Simulation summary

molybdenum disulfide (MoS₂), atomically thin sheet, lattice fixed to that of TaS₂ by DFT (r2SCAN) => EA 5.18 eV
antimony oxybromide (SbOBr), atomically thin sheet by revPBE => EA 4.71 eV
SbNbC2, sheet, -2.4% uniaxial strain in its plane, at right angles to a shortest lattice vector by DFT-PBE (remark: doubtful) => EA 5.20 eV
AsCd₂I, atomically thin sheet, lattice fixed to that of Cd₂AsBr by hybrid DFT (HSE06) (remark: doubtful) => EA 3.71 eV
SSeZr, atomically thin sheet by DFT-PBEsol (remark: doubtful) => EA 5.20 eV
AsSbSeTe₂, atomically thin sheet, lattice fixed to that of SbScSeTe₂ by DFT-PBE => EA 4.42 eV
SnO2, sheet, +2% uniaxial strain in its plane, at right angles to a shortest lattice vector, other dimensions held by vdW-DF2 => EA 6.85 eV
Bi₂GeTe₄, atomically thin sheet by DFT-PBEsol => EA 4.22 eV